Calculated properties

According to r2SCAN meta-GGA, ScY3O6 (space group R-3, rhombohedral) has a crystallographic density Dx of 4.80 g/cm3, an E_hull (compound itself excluded from the hull) of -5 meV atom⁻¹ and a cohesive energy of the solid of 7.22 eV/atom.
According to r2SCAN+U, NdCu3Ga4O12 (space group Im-3) (remark: 4f moments left out) has a net magnetization of 0.00 μ_B/atom.
According to r2SCAN, for the best-conducting or the mean polarisation, Cu5Ge (space group P-62m, hexagonal) (remark: above a zero of ε1 at 4.59 eV that is too damped to count) has a lowest plasmon energy (best-conducting or mean polarization) of 14.39 eV.
According to Boltzmann equation in PET-OMat, on a structure that the potential relaxed and DFT didn't, NpAc6O12 (space group R-3, rhombohedral) (temperature: 300, grain: 50) (remark: without scattering by spins) has a κL along b at room temperature (BTE, MLIP) of 3.15 W m⁻¹ K⁻¹, a κph ∥ c (300 K, BTE, ML potential) of 3.73 W m⁻¹ K⁻¹ and a κl,avg (grain size 50 nm, 300 K, MLIP-BTE) of 2.01 W m⁻¹ K⁻¹.